{"formula": "HfSiO4", "sg": "F-43m", "xc": "PET-OMat-S (machine-learned potential)", "wavenumber of the lowest-lying optical phonon at the Brillouin zone centre (negative if imaginary) [cm^-1]": 41.89}
{"formula": "WCu", "sg": "P4/mmm", "case": "-1% biaxial strain in the (001) plane", "xc": "GGA-PBEsol", "wavenumber of the lowest-lying optical phonon at the Brillouin zone centre (negative if imaginary) [cm^-1]": 153.4}
{"formula": "In4P2AsSb", "sg": "P-4m2", "xc": "r²SCAN", "wavenumber of the lowest-lying optical phonon at the Brillouin zone centre (negative if imaginary) [cm^-1]": 42.34}
{"formula": "monoclinic yttrium gallium aluminum nitride Y₂Ga₃Al₃N₈", "sg": "Pm", "xc": "PET-OMAD-S (machine-learned potential)", "wavenumber of the lowest-lying optical phonon at the Brillouin zone centre (negative if imaginary) [cm^-1]": 93.86}
{"formula": "trigonal intermetallic CoCu₂", "sg": "P3̄m1", "xc": "EAM (force field)", "wavenumber of the lowest-lying optical phonon at the Brillouin zone centre (negative if imaginary) [cm^-1]": 94.31}
{"formula": "MoP", "sg": "I41md", "case": "on the lattice of TaP", "xc": "GGA-PBEsol", "wavenumber of the lowest-lying optical phonon at the Brillouin zone centre (negative if imaginary) [cm^-1]": 137.1}
{"formula": "cubic intermetallic FeMo₇", "sg": "Im3̄m", "xc": "EAM (force field)", "wavenumber of the lowest-lying optical phonon at the Brillouin zone centre (negative if imaginary) [cm^-1]": 134.5}
{"formula": "MgI2", "sg": "R-3m", "case": "+3% biaxial strain in the (0001) plane", "xc": "PBE+D3(BJ)", "wavenumber of the lowest-lying optical phonon at the Brillouin zone centre (negative if imaginary) [cm^-1]": 63.32}
{"formula": "tetragonal scandium yttrium nitride Sc₃Y₂N₅", "sg": "I4/mmm", "xc": "PET-MAD-S 1.6 (machine-learned potential)", "wavenumber of the lowest-lying optical phonon at the Brillouin zone centre (negative if imaginary) [cm^-1]": 119.8}
{"formula": "tetragonal lanthanum carbide", "sg": "I4/mmm", "xc": "r²SCAN", "wavenumber of the lowest-lying optical phonon at the Brillouin zone centre (negative if imaginary) [cm^-1]": 282.1}
{"formula": "L21 SnFe₂Ti", "case": "-2.4% (001) biaxial strain, out-of-plane dimension fixed", "xc": "GGA-PBEsol", "wavenumber of the lowest-lying optical phonon at the Brillouin zone centre (negative if imaginary) [cm^-1]": 243.4}
{"formula": "trigonal ZnHgSSe", "sg": "P3m1", "xc": "vdW-DF2", "wavenumber of the lowest-lying optical phonon at the Brillouin zone centre (negative if imaginary) [cm^-1]": 27.93}
{"formula": "2H-SiC", "sg": "P63mc", "case": "-0.75% biaxial strain in the (0001) plane", "xc": "GGA-PBE", "wavenumber of the lowest-lying optical phonon at the Brillouin zone centre (negative if imaginary) [cm^-1]": 256.9}
{"formula": "hexagonal Tl₃Br₂I", "sg": "P6̄m2", "case": "+1% [0001] uniaxial strain, lateral dimensions fixed", "xc": "GGA-PBEsol", "wavenumber of the lowest-lying optical phonon at the Brillouin zone centre (negative if imaginary) [cm^-1]": 28.06, "average ε_∞": 5.565, "directionally averaged long-wavelength refractive index": 2.359}
{"formula": "CaMg2As2", "sg": "P-3m1", "case": "+1.6% biaxial strain in the (0001) plane", "xc": "GGA-PBEsol", "wavenumber of the lowest-lying optical phonon at the Brillouin zone centre (negative if imaginary) [cm^-1]": 108.0, "average ε_∞": 9.256}
{"formula": "In2GaP3", "sg": "Imm2", "xc": "GGA-PBE", "wavenumber of the lowest-lying optical phonon at the Brillouin zone centre (negative if imaginary) [cm^-1]": 69.36}
{"formula": "KAg2I3", "sg": "Cmcm", "xc": "GGA-PBEsol", "wavenumber of the lowest-lying optical phonon at the Brillouin zone centre (negative if imaginary) [cm^-1]": 21.07}
{"formula": "antifluorite disodium selenide", "case": "+1% uniaxial deformation along [001]", "xc": "GGA-PBE", "wavenumber of the lowest-lying optical phonon at the Brillouin zone centre (negative if imaginary) [cm^-1]": 152.6, "average ε_∞": 3.909}
{"formula": "tetragonal potassium lanthanum niobium oxide KLaNb₂O₆", "sg": "P4/mmm", "xc": "GGA-PBE", "wavenumber of the lowest-lying optical phonon at the Brillouin zone centre (negative if imaginary) [cm^-1]": 43.21}
{"formula": "low quartz (silicon(IV) oxide)", "case": "+1.6% (0001) biaxial strain, out-of-plane dimension fixed", "xc": "GGA-PBE", "wavenumber of the lowest-lying optical phonon at the Brillouin zone centre (negative if imaginary) [cm^-1]": 98.95, "average ε_∞": 2.380, "lab value": "unstrained SiO2 (α-quartz, P3121): electronic permittivity 2.4"}
{"formula": "Ru2NiSi6", "sg": "Immm", "xc": "MACE-MPA-0 (machine-learned potential)", "wavenumber of the lowest-lying optical phonon at the Brillouin zone centre (negative if imaginary) [cm^-1]": 84.88}
{"formula": "orthorhombic intermetallic Co₃Fe₂Ni", "sg": "Pmm2", "xc": "MACE-MPA-0 (machine-learned potential)", "wavenumber of the lowest-lying optical phonon at the Brillouin zone centre (negative if imaginary) [cm^-1]": 84.59}
{"formula": "perovskite potassium trifluoronickelate", "sg": "Pm3̄m", "case": "+1.6% (001) biaxial strain, out-of-plane dimension fixed", "xc": "CHGNet 0.3.0+D3(BJ) (machine-learned potential)", "wavenumber of the lowest-lying optical phonon at the Brillouin zone centre (negative if imaginary) [cm^-1]": 85.54}
{"formula": "monoclinic intermetallic AuCoIn₂Sn₆", "sg": "C2", "xc": "PET-OMat-S (machine-learned potential)", "wavenumber of the lowest-lying optical phonon at the Brillouin zone centre (negative if imaginary) [cm^-1]": 43.45}